Simulation summary

An O atom (neighbours Zn at 1.91 Å (which has 4 O), In at 2.10 Å (5 O), Zn at 2.14 Å (5 O), In at 2.31 Å (5 O)) in a-InGaZnO4 (cooling rate 270 K/ps) (defect-free, quenched sample 7, 1 eV broadening, energy scale calibrated to ZnO's measured peak) was studied in r2SCAN with a full core hole (remark: such values missed their lab check; a learned potential made the glass), where its onset of the O K-edge absorption (where the cross-section reaches 0.25 Mb) equals 531.27 eV, its centroid of the O K-edge absorption (over 528 to 548 eV) equals 538.47 eV, its peak energy of the O K-edge absorption (1st of 2 peaks) equals 535.3 eV and its peak energy of the O K-edge absorption (2nd of 2 peaks) equals 538.4 eV.